Calculated properties

| compound | space group | case | method | remark | result |
|---|---|---|---|---|---|
| PdNiMn2 | Pmmm, no. 47 | on the lattice of Mn2PtPd | DFT (PBEsol) | - | theoretical energy gap 0.0 eV |
| Zn4Se2STe | Pm, no. 6 | +0.75% biaxial strain in the (010) plane | DFT (PBEsol) | - | theoretical minimum direct band gap 0.642 eV |
| ordered Ga0.5In0.5Sb | Cm, no. 8 | - | PET-MAD-S 1.6 (machine-learned potential) | - | lowest optical phonon frequency at Γ (imaginary shown as negative) 38.21 cm⁻¹ |
| TaVRe | Imma | - | DFT (PBEsol) | - | cell parameter a 5.029 Å; b-axis length 5.146 Å; c lattice constant 7.113 Å; crystallographic density D_x 15.09 g/cc; mean distance to the closest neighbouring atom 2.663 Å; smallest first-neighbour distance of rhenium 2.529 Å |
| Nb4CN3 | P-3m1, no. 164 | -0.8% biaxial strain in the (11-20) plane | DFT (PBE) | - | near-Fermi-level density of states (DOS, window half-width ≈ 0.2 eV) 0.306 states/eV per atom; E_strained − E_unstrained 2.825 meV atom⁻¹; ⟨σ_∥⟩ (tension positive) -5.236 GPa |
| BiK2SbO6 | Fm-3m, no. 225 | at 9 GPa | DFT (PBE) | doubtful | near-Fermi-level density of states (DOS, window half-width ≈ 0.2 eV) 0.218 states/eV per atom |
| Al4Ni3 | C2/m, no. 12 | - | EAM (force field) | - | cell volume per atom 14 Å³/atom |
| Zn3SeTe2 | I-4m2, no. 119 | +2.4% uniaxial strain along [001], other dimensions held | DFT (PBEsol) | - | harmonic mean of the directional hole effective masses 0.174 m0; E_strained − E_unstrained 3.401 meV atom⁻¹; uniaxial stress (+ tensile, − compressive) 1.736 GPa |